single gas-phase pair of neutral Ge and Sn atoms, lowest electronic state found, relative to the separate atoms; scalar-relativistic CCSD(T) (remark: not checked against measurements); pair potential V(r) at r = 0.8 Å 472.1 eV; pair potential V(r) at r = 0.9 Å 287.4 eV; pair potential V(r) at r = 1 Å 175.0 eV; pair potential V(r) at r = 1.1 Å 108.1 eV; pair potential V(r) at r = 1.2 Å 67.96 eV; pair potential V(r) at r = 1.3 Å 43.18 eV
SiH3SiH2SiH2(ads) → SiH3SiH2(ads) + SiH2(ads) on PtSi(011) with Si termination, axes b < a < c; harmonic transition-state theory on rev-vdW-DF2 (remark: this method missed its lab check on barriers); log₁₀ of the forward rate constant k_f (s⁻¹) at 200 °C 6.3; log₁₀ of the forward rate constant k_f (s⁻¹) at 300 °C 7.4; log₁₀ of the forward rate constant k_f (s⁻¹) at 400 °C 8.1; lg(k_rev/s⁻¹) at 300 °C, site-normalised, unit coverages 3.7